LiGe3SbTe5 [R3m], (0001) surface plane by r2SCAN+rVV10 => surface energy 0.40 J/m^2
LaTi2Ir2 [I4/mmm], u: 4.4, double counting: fixed, bands: pbesol, kelvin: 600 by PBEsol+DMFT at 600 K with U = 4.4 eV and a fixed double counting => relative DMFT spectral weight of the magnetic ions at the poorer gap edge (taken as 0 for no gap or a gap set by a wide band) 0.00 %
Sr2NiCu [P63/mmc] by r2SCAN+rVV10 => net spin moment 0.00 μ_B/atom
Mg3O(OH)4 [P-3m1] by rev-vdW-DF2 => density 2.57 g/cm³, energy above the lowest-energy combination of other phases 16 meV per atom
MnFeGa [P63/mmc] by r2SCAN => ΔE_f -0.10 eV per atom
KSbB2O6 [Cc] by HSE06 => calculated energy band gap 5.02 eV
clinoenstatite-type MgGeO3 by AFQMC on cohesion (with the RPA's size correction) => AFQMC cohesive energy 5.178 eV per atom, relative correlation contribution to the cohesive energy 36 %
SrPd4Si [P6/mmm] by r2SCAN => ΔE_f -0.68 eV per atom